Simulation summary

At the r2SCAN meta-GGA level, AlGa6Ag2 in R3, no. 146 shows an interband ε2 (3 eV) of 8.8 and an interband ε2 (5 eV) of 2.3.